Within HSE06 on r²SCAN geometries, an H on metal at an O vacancy holding one H (charge +1) in amorphous 3:1:2 indium-gallium-zinc oxide (remark: such values missed their lab check, which had only other elements; a learned potential made the glass; some sites aren't minima in HSE06; some sites include a lasting rearrangement of the glass) is found to have a mean magnitude of the nuclear quadrupole coupling constant C_Q of ²H over the 3 sites bonded to 1 In and 1 Ga of 0.061 MHz.